Simulation summary

[HISS] H_i point defect near the interface of a-HfO₂ on a-SiO₂, depth of 0.8 Å in amorphous HfO₂ from interface 1, 1 O neighbor(s) in charge state +1, 2 Hf neighbor(s) in charge state -1 (remark: one site in one model; shallow levels aren't counted): stable defect charge at EF − EV = 0, with EV that of a-HfO₂ = 1 e, charge state of lowest formation energy at the conduction band minimum of amorphous HfO₂ = -1 e